Computed values

K2CuF4 in Cmce
functional: r2SCAN shifted to the HSE06 gap
lowest photon energy with direct absorption coefficient α_dir ≥ 1 μm⁻¹: 4.67 eV
computed onset energy in excess of the band gap E_g: 0.03 eV
lowest photon energy with direct absorption coefficient α_dir ≥ 10 μm⁻¹: 4.67 eV
direct optical absorption coefficient α at λ = 589 nm: 0.00 per μm
theoretical maximum power conversion efficiency of a 0.5 μm thick solar cell from direct absorption: 0.0 %

ZnInSb in Pnma
functional: r2SCAN+rVV10
band center ε_5s − E_F of occupied Sb states: -9.28 eV
antimony 5p occupation number per atom: 4.0
band center ε_5p − E_F of occupied Sb states: -2.87 eV

Mg3Ni2PtIn3 in P-62m
functional: DFT (r2SCAN)
CIELAB lightness L*: 79
color coordinate a*: 2
b* (CIELAB color): -2
C* (CIELAB color): 3

YZnInTe3 in Cmcm
functional: r2SCAN+rVV10 shifted to the HSE06 gap
refractive index in the long-wavelength limit: 3.16
high-frequency relative permittivity: 10.0
RI at 589 nm: 3.79
Δn(λ → ∞): 0.119
589 nm birefringence: 0.319
lowest photon energy with direct absorption coefficient α_dir ≥ 1 μm⁻¹: 1.88 eV

NaSnP in P3m1
functional: r2SCAN+rVV10
mean atomic volume: 25.3 Å³ per atom

Ra(HF2)2 in Fddd
functional: DFT (r2SCAN)
CBM effective mass: 0.52 m_e

Hf2NbBi in P4/mmm
functional: DFT (r2SCAN)
interband imaginary permittivity ε″ at 3 eV: 17
interband imaginary permittivity ε″ at 5 eV: 11

Sr2NiAgAs4 in Amm2
functional: DFT (r2SCAN)
reflectivity (450 nm): 37 %
reflectivity (550 nm): 41 %
reflectivity (633 nm): 47 %
reflectivity (650 nm): 49 %